Simulation summary

Task: estimate the DFT-r2SCAN result for phosphorus in an interstitial position (P_i) in alpha-quartz GeO2 (remark: this charge state isn't settled).
Answer: distance from the P atom to its nearest neighbour, O (charge +5) 1.50 Å, distance from the P atom to its nearest neighbour, O (charge +4) 1.53 Å, distance from the P atom to its nearest neighbour, O (charge +2) 1.61 Å, distance from the P atom to its nearest neighbour, O (charge +1) 1.54 Å and distance from the P atom to its nearest neighbour, O (charge -1) 1.54 Å